According to r²SCAN+rVV10, a rock-salt europous oxide(210) slab has a surface energy of 1.15 J/m².